Computed values

Within HISS + transition-state theory with r²SCAN prefactors, missing oxygen atom in an amorphous InGaZnO₄ network quenched at 3 K/ps (average of all samples) (remark: a learned potential made the glass; not checked against measurements) is found to have a trap-limited defect diffusivity at 100 °C as log10(D in cm²/s), EF at the CBM, trapping in charge state 0 of -26.2.